Simulation summary

Task: estimate the DFT (r2SCAN) result for an O atom (bonded to 1 In, 1 Ga and 1 Zn; 3.79 Å from the defect) at an O vacancy holding one H (charge +1; as H on metal; the missing O was bonded to 1 In and 3 Zn; nearest metals Zn at 2.0 Å, In at 2.1 Å, Zn at 2.4 Å, Zn at 2.5 Å and Zn at 3.4 Å) in amorphous In-Ga-Zn oxide (In:Ga:Zn = 3:1:2) (remark: such values missed their lab check; a learned potential made the glass).
Answer: C_Q (e²qQ/h) of ¹⁷O 4.79 MHz and EFG tensor asymmetry 0.32

Task: estimate the DFT-PBEsol result for AlN (wurtzite), B content 16.7% of cation sites ((0001) growth plane, -1% biaxial strain, one quasi-random Al40B8N48 simulation cell, free of domain walls) (remark: the same calculation in r2SCAN+rVV10 missed its lab check; functionals disagree widely).
Answer: piezoelectric strain coefficient d33,f of a clamped thin film, normal to the film plane 2.62 pm/V

Task: estimate the HSE06 + Boltzmann transport with a constant mean free path result for OsO2 [Pa-3, #205] (after r2SCAN structural relaxation) (remark: the same calculation in r2SCAN missed its lab check).
Answer: normal Hall coefficient at 295 K (low field, negative for n-type conduction) 7.08 ×10⁻¹⁰ m³/C

Task: estimate the LAK on r²SCAN geometries result for a Zn atom (bonded to 4 O; 2.42 Å from the defect) at interstitial H (charge +1; as a hydroxyl; nearest metals Zn at 2.3 Å, Zn at 2.4 Å, Zn at 2.5 Å, Zn at 2.7 Å and Zn at 2.7 Å) in amorphous Ga-Zn oxide (Ga:Zn = 1:5) (remark: such values missed their lab check; a learned potential made the glass; includes a lasting rearrangement of the glass; the sign means little, as η is near 1).
Answer: ⁶⁷Zn quadrupole coupling C_Q (eQV_zz/h) 39.0 MHz

Task: estimate the transition-state theory on rev-vdW-DF2//r²SCAN+rVV10 result for MoO2Cl2 adsorbed on a full inhibitor layer of aniline (bound by aniline + OH* → C6H6N* + H2O; 2.3 per nm²), less one molecule per cell, on hydroxylated monoclinic ZrO2(-111), with 4.5 bridging OH per nm² (1.33 nm² cell) (remark: not checked against measurements; with estimated vibrations).
Answer: molecular desorption activation energy from the local Arrhenius slope at 400 °C 1.75 eV, log10 k_des (k_des in s⁻¹) for desorption of the intact molecule at 250 °C 1.8, log10 k_des (k_des in s⁻¹) for desorption of the intact molecule at 400 °C 5.6 and log10 k_des (k_des in s⁻¹) for desorption of the intact molecule at 550 °C 8.0

Q: What does HSE06 on r²SCAN geometries give for InGaZnO4 in the R3m structure with 11.1% Sb occupancy of the Zn positions (dopant density 1.4×10²¹ cm⁻³) (crystal with separate Ga and Zn layers, neutral dopants in a periodic supercell, undoped r2SCAN lattice parameters, without SOC) (remark: this method missed its lab check)?
A: The c-axis electron conductivity mass of the pristine host under equivalent rigid-band n-type doping is 0.534 m0 and the basal-plane (⊥ c) electron conductivity mass of the pristine host under equivalent rigid-band n-type doping is 0.424 m0.

Q: What does DFT-PBEsol give for the band of the O-H stretch of hydrogen-bonded OH bonded to two Al (the 2nd highest in wavenumber of 3 such; one mode per cell) at the reacting site after the step O-H* + SiMe3Cl → O-SiMe3* + HCl on hydroxylated α-Al2O3(0001) (15.3 bridging OH/nm²) (in-plane cell area of 1.4 nm²) (remark: not checked against measurements; the product may have lower forms; rough, from few k-points)?
A: The IR intensity per cell summed over both in-plane directions is 710 km/mol.

Q: What does LAK on r²SCAN geometries give for an O vacancy (charge +1; the missing O was bonded to 2 In and 2 Zn; nearest metals In at 1.8 Å, In at 2.3 Å, Zn at 2.5 Å, Zn at 2.9 Å and Zn at 2.9 Å) in amorphous InZnO_x (In/Zn = 1/3) (remark: not checked against measurements; a learned potential made the glass; it may ionize in a larger cell; this form is never the stable one in HSE06)?
A: The second-moment width √M2 of the full In, Ga and H ESR hyperfine envelope is 290.0 mT, the root-mean-square width of the entire electron spin resonance spectrum arising from indium, gallium and hydrogen hyperfine interactions (neglecting the nucleus that broadens it most) is 38.5 mT and the participation ratio (PR) of the spin density as a fraction of a roughly 150-atom cell is 0.051.

Task: estimate the LAK with a full core hole on r²SCAN geometries result for an O atom (neighbours Zn at 2.01 Å (which has 4 O), Zn at 2.08 Å (5 O), Zn at 2.11 Å (4 O), In at 2.23 Å (6 O)) in amorphous 1:3:6 indium-gallium-zinc oxide (melt-quench model no. 2, without defects, 1 eV smearing, energy calibration from the experimental ZnO peak position) (remark: not checked against measurements; a learned potential made the glass).
Answer: oxygen K-edge photoabsorption cross section at peak 1 of 2 1.09 Mb and σ_peak (O K-edge, 2nd of 2 peaks) 0.76 Mb

Q: What does RPBE give for substitutional Zr on the Al sublattice paired with a single Al vacancy in Zr4Al3 [P6/mmm, #191] (remark: the same calculation in r2SCAN missed its lab check on diffusion in compounds)?
A: The effective formation energy at 300 °C and exact stoichiometry is 2.55 eV.

Q: What does DFT (r2SCAN) give for interstitial La in amorphous Si2N2O (charge q = +1, average of all cells) (remark: a learned potential made the glass)?
A: The atoms-in-molecules charge of La at the migration TS is 1.90 e, the net spin moment at the transition state of migration is 0 μB, the distance between La and the closest neighboring atom in the activated state of migration is 2.23 angstrom and the strain energy of the glass at the transition state of migration is 8.39 eV.

Task: estimate the r²SCAN+SOC + Boltzmann transport with a constant mean free path result for cubic ZrH2 (after r2SCAN structural relaxation) (remark: the same calculation in r2SCAN missed its lab check; the lattice has imaginary phonons at 295 K in one or more functionals).
Answer: normal Hall coefficient at 295 K (low field, negative for n-type conduction) -1.35 ×10⁻¹⁰ m³/C

Task: estimate the DFT (r2SCAN) result for an O atom (bonded to 1 In and 3 Zn; 2.84 Å from the defect) at interstitial H (charge -1; as a hydroxyl; nearest metals Ga at 2.4 Å, Zn at 2.5 Å, Zn at 2.6 Å, In at 2.7 Å and In at 2.8 Å) in a-InGaZnO4 model prepared by cooling at 3 K/ps (remark: not checked against measurements; a learned potential made the glass; metals trap two of the electrons, and in HSE06 such forms are almost never as stable as charge +1; includes a lasting rearrangement of the glass; without the cell's charged background, about 0.2 eV higher per unit of positive charge; with the core hole its sign may differ).
Answer: initial-state O 1s core-level shift (CLS) from the mean O binding energy in the defect-free film 0.35 eV and change in the atom's initial-state O 1s binding energy on introducing the defect -0.02 eV

Q: What does rev-vdW-DF2 give for SiBrCl3 adsorbed on Si-terminated t-WSi2(112)?
A: The chlorine–silicon bond length in the adsorbate is 2.04 angstrom and the silicon–bromine bond length in the adsorbate is 2.21 angstrom.

Q: What does PBE0-D3(BJ)/SMD//B3LYP-D4 give for the aqueous Si(OSiH3)3-OSiH3 + HF reaction (Si–O cleavage, SiO2 cluster model) (1 M etchant, 3 more waters treated explicitly, associative channel) (remark: this method missed its lab check; in ωB97M-V/SMD it lies below a neighboring minimum, so is no barrier from that side)?
A: The Gibbs free energy change from the isolated reactants to the second transition state (hydrogen transfer) at 25 °C is 55.4 kJ mol⁻¹ and the Gibbs free energy change from the isolated reactants to transition state 3 (silicon–oxygen bond scission) at 25 °C is 59.5 kJ mol⁻¹.

Task: estimate the transition-state theory on r²SCAN+rVV10 result for GeCl4 adsorbed on clean Si0.5Ge0.5(100)-p(2×2) with buckled dimers (A = 1.22 nm² per cell) (remark: not checked against measurements; one random arrangement of the alloy).
Answer: molecular desorption activation energy from the local Arrhenius slope at 250 °C 0.36 eV, log10 A (s⁻¹), molecular desorption, 250 °C 15.7, log10 k_des (k_des in s⁻¹) for desorption of the intact molecule at 150 °C 11.4, log10 k_des (k_des in s⁻¹) for desorption of the intact molecule at 250 °C 12.2, log10 k_des (k_des in s⁻¹) for desorption of the intact molecule at 350 °C 12.8 and log10 k_des (k_des in s⁻¹) for desorption of the intact molecule at 450 °C 13.1

Q: What does r²SCAN+rVV10 give for wz-AlN:In,Gd with 12.5% In and 12.5% Gd as percentages of all cation sites (σ = 0, single SQS configuration, Al36In6Gd6N48)?
A: The stiffened longitudinal acoustic velocity along c is 8.17 km s⁻¹.

Task: estimate the r²SCAN+rVV10 result for (diethylamino)trimethylsilane adsorbed on clean TiN (100) facet (A = 1.16 nm² per cell).
Answer: shortest adsorbate–surface H–Ti distance (H of the adsorbate, Ti of the surface) 2.38 angstrom and net charge of the adsorbed molecule by Bader charge analysis -0.08 e

Q: What does B2GP-PLYP-D3(BJ)//ωB97X-D3(BJ) give for dissociative electron attachment to gas-phase SnBr3I yielding SnBr3⁻ + I (remark: not checked against measurements)?
A: The thermochemical threshold at 0 K is -1.66 eV.

Q: What does rev-vdW-DF2 give for P on Se's site in free-standing monolayer 1T-ZrSe2 (remark: depends on the cell's size; not checked against measurements)?
A: The formation energy when neutral (from black P and solid Se) is 1.76 eV.

Q: What does r²SCAN on r²SCAN+rVV10 geometries give for a Cl atom (bonded to 3 W of the surface) of adsorbed atomic Cl on bare W(110) surface (surface coverage 0.88 nm⁻²)?
A: The ground-state Bader charge of Cl is -0.63 e, the Bader atomic charge q(Cl) in the core-hole final state, hole charge counted is -0.13 e and the adsorbate's uptake of Bader electrons in response to core ionisation (overstates the charge transfer) is 0.49.

Q: What does r²SCAN+rVV10 give for Cd (single atom) / free-standing pristine 1L 1T-SnS2 (in the ground-state configuration)?
A: The distance from the sheet's mid-plane is 0.59 angstrom, the Cd Bader charge is 0.96 e, the Hirshfeld-partitioned spin magnetization on Cd is 0.00 μB, the spin moment of the whole cell (N↑ − N↓) is 0 μB and the nearest-neighbor Cd–S distance is 2.52 angstrom.

Task: estimate the PBEsol (partly with r²SCAN force constants) + T-matrix result for the Sn_In defect in zinc-blende InAs [F-43m, #216] (q = +1) (remark: not checked against measurements; the defect's scattering is probably a little low; a weak resonance can come from the cell's size; the host's gap nearly or wholly closes in this functional).
Answer: phonon-scattering resonance frequency f_res 2.2 THz

Task: estimate the ωB97M-V//r²SCAN+rVV10 result for SiH4 bound to hydroxylated monoclinic HfO2(-111), areal OH densities: terminal 2.3/nm², bridging 2.3/nm² (adsorbed without dissociation, 0.76/nm²) (remark: not checked against measurements).
Answer: adsorption energy, negative when adsorption is favourable -0.48 eV